tetragonal LuScZnIn [I4/mmm] ((110) in-plane biaxial strain of +1.5%) was studied in PBEsol, where its density of states N(E) averaged over approximately E_F ± 0.2 eV equals 0.735 states/eV per atom, its strain-induced change in total energy equals 2.468 meV atom⁻¹ and its mean in-plane stress (negative in compression) equals 1.257 GPa. Within mBEEF, rhombohedral Ta2Nb3W [R-3m] is found to have a density of states N(E) averaged over approximately E_F ± 0.2 eV of 0.439 states/eV per atom.